r2SCAN with semicore states predicts that an In atom (bonded to 5 O at 2.09 to 2.43 Å) in amorphous InGaZnO4 of low density (5.53 g/cm³) (defect-free, quenched sample 1) (remark: such values missed their lab check, which had only other elements; a learned potential made the glass) has a C_Q(¹¹⁵In) of -199 MHz.